Simulation summary

Within rSCAN, potassium hexabromoselenate (K2SeBr6) (Fm-3m, #225) is found to have a theoretical minimum direct energy gap of 2.228 eV.

V2SnPbH2 (Pmm2, #25) was studied in PET-OMat-S (machine-learned potential), where its min. optical phonon freq. at Γ (imag. as negative) equals 83.05 1/cm.

Ag3In3GaSb (Pm, #6) was studied in PET-MAD-S 1.6 (machine-learned potential) (remark: without LO-TO splitting), where its maximum zone-center phonon frequency (no LO-TO splitting) equals 159 1/cm.

FeTaS4 (P-6m2, #187) (ε_biax = +4.5% in the (0001) plane) was studied in DFT-LDA, where its mean density of states in a window of roughly ±0.2 eV centred on EF equals 0.751 states/eV per atom, its spin polarization near the Fermi level equals -21.20 % and its maximum spin magnetic moment on a single atom equals 1.519 μB.